Computed values

* nitrogen–antimony neutral-atom pair in isolation, lowest state found, impact parameter b = 0, vs. E_cm: scalar-relativistic MP2 (remark: not checked against measurements) distance of closest approach at 1000 eV 0.4528 angstrom, distance of closest approach at 3000 eV 0.2891 angstrom
* silver–platinum neutral-atom pair in isolation, lowest state found, impact parameter b = 0, vs. E_cm: scalar-relativistic ωB97M-V (remark: not checked against measurements) distance of closest approach at 300 eV 0.984 angstrom, distance of closest approach at 1000 eV 0.744 angstrom, distance of closest approach at 3000 eV 0.548 angstrom
* an isolated pair of neutral Ni and Pd atoms, lowest electronic state found, head-on collision, by centre-of-mass energy: scalar-relativistic r2SCAN (remark: not checked against measurements) distance of closest approach at 1000 eV 0.607 angstrom, distance of closest approach at 3000 eV 0.4354 angstrom
* an isolated pair of neutral Ru and Bi atoms, lowest electronic state found, head-on collision, by centre-of-mass energy: scalar-relativistic PBE0 (remark: not checked against measurements) distance of closest approach at 300 eV 1.008 angstrom, distance of closest approach at 1000 eV 0.755 angstrom, distance of closest approach at 3000 eV 0.553 angstrom
* lithium–neon neutral-atom pair in isolation, lowest state found, impact parameter b = 0, vs. E_cm: scalar-relativistic LDA (remark: not checked against measurements) distance of closest approach at 1000 eV 0.1729 angstrom, distance of closest approach at 3000 eV 0.0871 angstrom
* an isolated pair of neutral He and Ba atoms, lowest electronic state found, head-on collision, by centre-of-mass energy: scalar-relativistic CCSD(T) (remark: not checked against measurements) distance of closest approach at 1 eV 2.092 angstrom, distance of closest approach at 3 eV 1.731 angstrom, distance of closest approach at 10 eV 1.362 angstrom, distance of closest approach at 30 eV 1.025 angstrom, distance of closest approach at 100 eV 0.720 angstrom, distance of closest approach at 300 eV 0.489 angstrom
* hydrogen–chlorine neutral-atom pair in isolation, lowest state found, impact parameter b = 0, vs. E_cm: scalar-relativistic PBE0 (remark: not checked against measurements) distance of closest approach at 1 eV 0.887 angstrom, distance of closest approach at 3 eV 0.845 angstrom, distance of closest approach at 10 eV 0.747 angstrom, distance of closest approach at 30 eV 0.606 angstrom, distance of closest approach at 100 eV 0.4151 angstrom, distance of closest approach at 300 eV 0.2434 angstrom
* an isolated pair of neutral He and Zn atoms, lowest electronic state found, head-on collision, by centre-of-mass energy: scalar-relativistic r2SCAN (remark: not checked against measurements) distance of closest approach at 1000 eV 0.2253 angstrom, distance of closest approach at 3000 eV 0.126 angstrom
* an isolated pair of neutral Cs and Bi atoms, lowest electronic state found, head-on collision, by centre-of-mass energy: scalar-relativistic MP2 (remark: not checked against measurements; lacks spin-orbit coupling, which matters here) distance of closest approach at 1 eV 2.623 angstrom, distance of closest approach at 3 eV 2.339 angstrom, distance of closest approach at 10 eV 2.017 angstrom, distance of closest approach at 30 eV 1.707 angstrom, distance of closest approach at 100 eV 1.362 angstrom
* neon–sodium neutral-atom pair in isolation, lowest state found, impact parameter b = 0, vs. E_cm: scalar-relativistic LDA (remark: not checked against measurements) distance of closest approach at 1 eV 1.706 angstrom, distance of closest approach at 3 eV 1.484 angstrom, distance of closest approach at 10 eV 1.244 angstrom, distance of closest approach at 30 eV 1.025 angstrom, distance of closest approach at 100 eV 0.737 angstrom, distance of closest approach at 300 eV 0.4957 angstrom
* an isolated pair of neutral S and V atoms, lowest electronic state found, head-on collision, by centre-of-mass energy: scalar-relativistic PBE0 (remark: not checked against measurements) distance of closest approach at 1000 eV 0.4601 angstrom, distance of closest approach at 3000 eV 0.3017 angstrom
* arsenic–mercury neutral-atom pair in isolation, lowest state found, impact parameter b = 0, vs. E_cm: scalar-relativistic MP2 (remark: not checked against measurements) distance of closest approach at 1000 eV 0.690 angstrom, distance of closest approach at 3000 eV 0.508 angstrom
* zinc–indium neutral-atom pair in isolation, lowest state found, impact parameter b = 0, vs. E_cm: scalar-relativistic r2SCAN (remark: not checked against measurements) distance of closest approach at 1 eV 2.100 angstrom, distance of closest approach at 3 eV 1.907 angstrom, distance of closest approach at 10 eV 1.641 angstrom, distance of closest approach at 30 eV 1.381 angstrom, distance of closest approach at 100 eV 1.111 angstrom, distance of closest approach at 300 eV 0.873 angstrom
* zirconium–niobium neutral-atom pair in isolation, lowest state found, impact parameter b = 0, vs. E_cm: scalar-relativistic r2SCAN (remark: not checked against measurements) distance of closest approach at 1000 eV 0.656 angstrom, distance of closest approach at 3000 eV 0.4681 angstrom
* silver–bismuth neutral-atom pair in isolation, lowest state found, impact parameter b = 0, vs. E_cm: scalar-relativistic r2SCAN (remark: not checked against measurements) distance of closest approach at 300 eV 1.025 angstrom, distance of closest approach at 1000 eV 0.768 angstrom, distance of closest approach at 3000 eV 0.564 angstrom
* an isolated pair of neutral Nb and I atoms, lowest electronic state found, head-on collision, by centre-of-mass energy: scalar-relativistic MP2 (remark: not checked against measurements) distance of closest approach at 1 eV 2.015 angstrom, distance of closest approach at 3 eV 1.936 angstrom, distance of closest approach at 10 eV 1.767 angstrom, distance of closest approach at 30 eV 1.545 angstrom, distance of closest approach at 100 eV 1.247 angstrom, distance of closest approach at 300 eV 0.969 angstrom
* homonuclear pair of neutral palladium atoms in isolation, lowest state found, impact parameter b = 0, vs. E_cm: scalar-relativistic CCSD(T) (remark: not checked against measurements) distance of closest approach at 1000 eV 0.699 angstrom, distance of closest approach at 3000 eV 0.502 angstrom
* an isolated pair of neutral K and Tc atoms, lowest electronic state found, head-on collision, by centre-of-mass energy: scalar-relativistic CCSD(T) (remark: not checked against measurements) distance of closest approach at 3000 eV 0.3885 angstrom
* hydrogen–molybdenum neutral-atom pair in isolation, lowest state found, impact parameter b = 0, vs. E_cm: scalar-relativistic ωB97M-V (remark: not checked against measurements) distance of closest approach at 1 eV 1.196 angstrom, distance of closest approach at 3 eV 1.110 angstrom, distance of closest approach at 10 eV 0.940 angstrom, distance of closest approach at 30 eV 0.738 angstrom, distance of closest approach at 100 eV 0.519 angstrom, distance of closest approach at 300 eV 0.3382 angstrom
* beryllium–potassium neutral-atom pair in isolation, lowest state found, impact parameter b = 0, vs. E_cm: scalar-relativistic ωB97M-V (remark: not checked against measurements) distance of closest approach at 1 eV 2.356 angstrom, distance of closest approach at 3 eV 1.869 angstrom, distance of closest approach at 10 eV 1.326 angstrom, distance of closest approach at 30 eV 1.006 angstrom, distance of closest approach at 100 eV 0.707 angstrom, distance of closest approach at 300 eV 0.4576 angstrom
* rubidium–niobium neutral-atom pair in isolation, lowest state found, impact parameter b = 0, vs. E_cm: scalar-relativistic PBE0 (remark: not checked against measurements) distance of closest approach at 1000 eV 0.642 angstrom, distance of closest approach at 3000 eV 0.4611 angstrom
* fluorine–tellurium neutral-atom pair in isolation, lowest state found, impact parameter b = 0, vs. E_cm: scalar-relativistic CCSD(T) (remark: not checked against measurements) distance of closest approach at 1 eV 1.495 angstrom, distance of closest approach at 3 eV 1.441 angstrom, distance of closest approach at 10 eV 1.325 angstrom, distance of closest approach at 30 eV 1.163 angstrom, distance of closest approach at 100 eV 0.945 angstrom, distance of closest approach at 300 eV 0.711 angstrom
* vanadium–barium neutral-atom pair in isolation, lowest state found, impact parameter b = 0, vs. E_cm: scalar-relativistic PBE0 (remark: not checked against measurements) distance of closest approach at 1000 eV 0.615 angstrom, distance of closest approach at 3000 eV 0.4378 angstrom
* titanium–zirconium neutral-atom pair in isolation, lowest state found, impact parameter b = 0, vs. E_cm: scalar-relativistic PBE0 (remark: not checked against measurements) distance of closest approach at 1 eV 1.676 angstrom, distance of closest approach at 3 eV 1.604 angstrom, distance of closest approach at 10 eV 1.459 angstrom, distance of closest approach at 30 eV 1.273 angstrom, distance of closest approach at 100 eV 1.030 angstrom, distance of closest approach at 300 eV 0.805 angstrom